First-principles data

Al (Fm-3m), random substitution of aluminum by zinc, 12.0 for every 100 atomic sites of the perfect crystal | PBEsol | shortest distance from Zn to the nearest Zn: 2.77 Å | shortest distance from Zn to the nearest Al: 2.77 Å | shortest distance from Al to the nearest Al: 2.78 Å